Calculated properties

With HSE06 with spin-orbit coupling, we obtain for LaTaON2 (space group Pna21) an overall weight of one spin axis in the CB-edge spin texture with the HSE06 hybrid functional of 86 %, a valley splitting energy at the top of the valence band with the HSE06 hybrid functional of 0.000 meV and an offset of the smallest direct gap above the band gap from the HSE06 hybrid functional with spin-orbit interaction of 0.02 eV.
With HSE06 with spin-orbit coupling, we obtain for RuPoSe (space group Pca21) an overall weight of one spin axis in the CB-edge spin texture with the HSE06 hybrid functional of 53 %, a valley splitting energy at the top of the valence band with the HSE06 hybrid functional of 280 meV and an offset of the smallest direct gap above the band gap from the HSE06 hybrid functional with spin-orbit interaction of 0.40 eV.
With HSE06 with spin-orbit coupling, we obtain for BiSbAsTe3SI (space group R3m) an overall weight of one spin axis in the CB-edge spin texture with the HSE06 hybrid functional of 50 %, a valley splitting energy at the top of the valence band with the HSE06 hybrid functional of 0.000 meV and an offset of the smallest direct gap above the band gap from the HSE06 hybrid functional with spin-orbit interaction of 0.00 eV.
Calculations on RuTeSe (space group Pca21) with HSE06 with spin-orbit coupling yield an overall weight of one spin axis in the CB-edge spin texture with the HSE06 hybrid functional of 84 %, a valley splitting energy at the top of the valence band with the HSE06 hybrid functional of 0.000 meV and an offset of the smallest direct gap above the band gap from the HSE06 hybrid functional with spin-orbit interaction of 0.22 eV.
Calculations on K8Sr4Hg4BiSb3As4 (space group Pm) with HSE06 with spin-orbit coupling yield an overall weight of one spin axis in the CB-edge spin texture with the HSE06 hybrid functional of 99 % and an overall uniaxial spin fraction at the valence band maximum in HSE06 of 90 %.